Computed values

rev-vdW-DF2 predicts that a single H adatom on monolayer WSe2 (remark: the same calculation in r2SCAN+rVV10 missed its lab check on barriers) has a ΔE_hop, easy direction of 1.301 eV.
PBEsol predicts that isolated Mo_ad on Cu(100) (biaxial tension, ε = 3%) (remark: not checked against measurements) has a ΔE_hop, easy direction of 0.639 eV and an Ea (exchange mechanism, adatom with surface atom) of 0.382 eV.
RPBE gives a single Ti atom adsorbed on Ni(111) (remark: the same calculation in r2SCAN+rVV10 missed its lab check on barriers) a ΔE_hop, easy direction of 0.119 eV.
r2SCAN+rVV10 gives a single Ru adatom on Ir(111) (remark: this method missed its lab check on barriers; functionals disagree on its spin) a ΔE_hop, easy direction of 0.247 eV.
r2SCAN+rVV10 gives a single Cu adatom on one layer of pseudomorphic Mo on Ta(110) (remark: not checked against measurements; the added element's arrangement is assumed) a ΔE_hop, easy direction of 0.290 eV.
r2SCAN+rVV10 predicts that a single Ag adatom on bare AlN(10-10) (remark: this method missed its lab check on barriers) has a ΔE_hop, easy direction of 0.259 eV.
RPBE gives an isolated H adatom on clean Ta-terminated θ-TaN(0001) (remark: the same calculation in r2SCAN+rVV10 missed its lab check on barriers) a ΔE_hop, easy direction of 0.339 eV.
rev-vdW-DF2 predicts that Ir/GaN(10-10) (single adatom, bare surface) (remark: the same calculation in r2SCAN+rVV10 missed its lab check on barriers; assumes that the spin changes freely along the path) has a ΔE_hop, easy direction of 0.842 eV and a second-lowest directional hopping barrier for surface diffusion of 1.726 eV.
r2SCAN+rVV10 predicts that Rh/TiC(100) (single adatom, bare surface) (remark: this method missed its lab check on barriers) has a ΔE_hop, easy direction of 0.293 eV.
RPBE predicts that a single Fe adatom on Co(0001) (remark: the same calculation in r2SCAN+rVV10 missed its lab check on barriers) has a ΔE_hop, easy direction of 0.132 eV.
PBEsol gives a single Cu adatom on bare GaAs(110) (remark: the same calculation in r2SCAN+rVV10 missed its lab check on barriers; the adatom is metastable, as it's lower once it enters or rearranges the surface) a ΔE_hop, easy direction of 0.078 eV and a second-lowest directional hopping barrier for surface diffusion of 0.933 eV.
RPBE predicts that a single Cu adatom on Mo(110) with W in a quarter of its top layer (remark: not checked against measurements; the added element's arrangement is assumed) has a ΔE_hop, easy direction of 0.274 eV.
HSE06//r2SCAN+rVV10 predicts that a single H adatom on monolayer MoS2 (remark: the same calculation in r2SCAN+rVV10 missed its lab check on barriers) has a ΔE_hop, easy direction of 0.533 eV.
rev-vdW-DF2 predicts that a single Co adatom on monolayer 1T-SnS2 (remark: the same calculation in r2SCAN+rVV10 missed its lab check on barriers) has a ΔE_hop, easy direction of 1.438 eV.
PBEsol predicts that an individual copper adatom on a two-monolayer pseudomorphic iridium film on Ru(0001) (remark: not checked against measurements; the added element's arrangement is assumed) has a ΔE_hop, easy direction of 0.157 eV.
PBEsol gives a single C atom adsorbed on Ti(0001) (remark: the same calculation in r2SCAN+rVV10 missed its lab check on barriers; the adatom is metastable, as it's lower once it enters or rearranges the surface; it may sink or react before it hops; the program warned about an electronic state) a ΔE_hop, easy direction of 0.607 eV.